Crystal, Symmetry, Method, Average interband ε₂ between 800 and 2500 nm
orthorhombic ScHfRu, Amm2, r2SCAN meta-GGA, 26
orthorhombic YRu₂BC, Cmcm, r2SCAN meta-GGA, 35
Sr2CaPt9, R-3m, r2SCAN meta-GGA, 46
Chevrel-phase DyMo₆Se₈, -, r2SCAN meta-GGA, 3.8